Task: estimate the r2SCAN+rVV10//rev-vdW-DF2 result for an adlayer of tmm on Ru(0001) (1.02 nm² cell, tmm: trimethylenemethane) (remark: a forced packing, past saturation).
Answer: mean formation energy per adsorbate (5.9 per nm², against CH4(g) and H2(g)) 4.80 eV

Q: What does r2SCAN+rVV10//rev-vdW-DF2 give for SiH$_3$(ads) on Mo(111) (1.2 nm² surface supercell) (remark: a forced packing, past saturation)?
A: The mean formation energy per adsorbate (6.7 per nm², against SiH4(g) and H2(g)) is -2.77 eV.